Calculated properties

Within r2SCAN+rVV10, a surface W atom (bonded to O and 10 W, and to Cl of the adsorbate; 1.1 Å below the adsorbate-free surface's top heavy atom; one of 2 alike) beside the adsorbed product of the step MoO2Cl2 → MoO2Cl* + Cl* on O(2×1)/W(110) with threefold-hollow adsorption at θ_O = 0.5 (coverage 0.88 per nm²) (remark: the product may have lower forms) is found to have an internuclear distance of the tungsten-oxygen bond of 2.15 angstrom, a shortest W–W bond length of 2.62 angstrom, a longest W–W bond length of 3.30 angstrom and a W–Cl bond length to the adsorbate of 2.63 angstrom.